Computed values

HSE06 run on As2 Hg1 P2 Zn1 in R3m, 1/1 superlattice (remark: doubtful: it includes the strain energy of another functional's geometry) finished: enthalpy of formation = 0.2 eV atom⁻¹
LDA run on As1 Cu3 P1 Y1 in P3m1, 1/1 superlattice finished: enthalpy of formation = -0.6 eV atom⁻¹
PBEsol run on Co1 Mo1 Ti2 in P4/mmm finished: enthalpy of formation = -0.3 eV atom⁻¹
HSE06 run on Ni1 Pt4 Ru1 in Amm2 (remark: doubtful: it includes the strain energy of another functional's geometry) finished: enthalpy of formation = -0.1 eV atom⁻¹
r²SCAN run on Co2 Fe1 Mn1 Si2 in P2_1/c, 2/2 superlattice finished: enthalpy of formation = -0.4 eV atom⁻¹
PET-MAD-S 1.6 (machine-learned potential) run on Hg2ZnCdS4 in Pm, 2 + 2 superlattice finished: enthalpy of formation = -0.6 eV atom⁻¹
LDA run on ZrVCN in Pmma (remark: doubtful: it includes the strain energy of another functional's geometry) finished: enthalpy of formation = -1.1 eV atom⁻¹
optB88-vdW run on Hf1 Ru1 Si1 in P-6m2 finished: enthalpy of formation = -0.6 eV atom⁻¹
r²SCAN run on Ir3NiAu in P2/c, 2 + 2 superlattice finished: enthalpy of formation = 0.2 eV atom⁻¹
MACE-MPA-0 (machine-learned potential) run on Cr1 Pt2 V1 in P4/mmm, 3/3 superlattice finished: enthalpy of formation = -0.4 eV atom⁻¹
PET-OMat-S (machine-learned potential) run on Nb2IrPtSi2 in Pmc21, 1 + 1 superlattice finished: enthalpy of formation = -0.8 eV atom⁻¹
r2SCAN+SOC run on Ge1 N1 Ti3 in Cmcm (remark: doubtful: it includes the strain energy of another functional's geometry) finished: enthalpy of formation = -1.3 eV atom⁻¹
r2SCAN-L run on Hf3 Pd1 Pt1 Zr3 in R-3, 2/2 superlattice (remark: doubtful: it includes the strain energy of another functional's geometry) finished: enthalpy of formation = -0.4 eV atom⁻¹
r²SCAN run on Ag1 As1 Ga3 P1 Se2 in Pmm2, 1/1 superlattice finished: enthalpy of formation = -0.5 eV atom⁻¹
optB86b-vdW run on Zr2TeSe in Pmc21 (remark: doubtful: it includes the strain energy of another functional's geometry) finished: enthalpy of formation = -1.1 eV atom⁻¹
PBEsol run on SrMg2InO in P4/mmm finished: enthalpy of formation = -1.0 eV atom⁻¹